DFT results

Ta5Mo3 (space group C2/m), (010) surface, 8.0 Å film by r²SCAN => WF 3.83 eV
Ta4W5 (space group P-3m1), (10-10) surface, 3.9 Å film by r²SCAN => WF 4.24 eV
Rb2PtTe2 (space group Immm), (100) slab, 10.0 Å film by r²SCAN (remark: doubtful) => WF 3.31 eV
Ru5Ni3 (space group P3m1), (11-20) slab, 4.0 Å film by PBEsol => WF 4.51 eV
Pd2Ni2Zn3 (space group R-3m), (10-11) slab, 3.5 Å film by r2SCAN+rVV10 => WF 4.38 eV
YNbSn (space group P4/nmm), (100) slab, 10.4 Å film by MS1 => WF 3.68 eV
Hf4Ru5Sn (space group P4/mmm), (101) surface, 9.5 Å film by PBEsol => WF 3.75 eV
Mg4Pt2PdAu (space group R-3m), (10-10) surface, 6.5 Å film by r2SCAN+SOC => WF 3.97 eV
Y2TeSe (space group P4mm), (110) surface, 14.5 Å film by r²SCAN => WF 2.89 eV
Ba2Pd6GaAs (space group R-3m), (11-20) slab, 9.9 Å film by r2SCAN+SOC => WF 3.80 eV
Fe4Pt3Pd2 (space group C2/m), (001) slab, 7.7 Å film by TM => WF 4.85 eV
HfZrMo, (100)-oriented slab, about 8 Å thick, with Ti for the outermost Zr by HSE06 => WF 3.29 eV
Ti6ZnAs2 (space group P-62m), (10-10) slab, 17.8 Å film by HSE12s => WF 3.71 eV
Mg2FeGa3 (space group P63/mmc), (10-10) slab, 4.5 Å film by HSE06 (remark: doubtful) => WF 3.98 eV
La3Pt2NiZnSn2 (space group Amm2), (110) slab, 7.8 Å film by r²SCAN => WF 2.73 eV
Y4CS3 (space group I4/mmm), (100) slab, 13.4 Å film by r2SCAN+D3(BJ) => WF 2.28 eV
CoIn (space group P6/mmm), (10-10) slab, 10.4 Å film by r²SCAN => WF 4.40 eV
Ti2TaIr (space group P4/mmm), (110) surface, 6.5 Å film by HSE06 => WF 4.62 eV
Y4RuIr2 (space group R-3m), (0001) surface, 15.5 Å film by r²SCAN => WF 2.78 eV
YAl (space group Pm-3m), (110) slab, 7.6 Å film by r2SCAN+rVV10 => WF 3.79 eV
Y3Ag8 (space group C2/m), (001) surface, 10.9 Å film by HSE06 => WF 3.90 eV
BaAu3Ge, (100) film, about 12 Å thick (on the ordered crystal's own axes) by PBEsol => WF 3.82 eV
RuCo2Ni3Al6 (space group P2/m), (100) slab, 12.1 Å film by r²SCAN (remark: doubtful) => WF 4.81 eV
ScSbTe (space group I4/mmm), (100) slab, 6.2 Å film by PBEsol => WF 4.64 eV
Hf2TiNbN4 (space group R3m), (11-20) surface, 6.2 Å film by PBEsol => WF 3.35 eV
PtPd4Ni4 (space group I4/mmm), (100) slab, 8.0 Å film by PBEsol => WF 4.74 eV
ScZr2Ni2 (space group P4/mbm), (100) slab, 7.3 Å film by r2SCAN+rVV10 => WF 3.90 eV
Ta3In2Se6 (space group R32), (10-11) surface, 10.1 Å film by r²SCAN => WF 4.13 eV
HfTi7N4 (space group Imm2), (010) slab, 10.4 Å film by HISS => WF 3.50 eV
Zr4CN3 (space group P4/mmm), (110) slab, 6.9 Å film by MVS => WF 2.30 eV
GeSiCSn (space group Pmm2), (010) slab, 13.2 Å film by PBEsol => WF 4.23 eV
Mg3Y4Ru2 (space group P2/m), (110) slab, 6.8 Å film by r²SCAN => WF 2.95 eV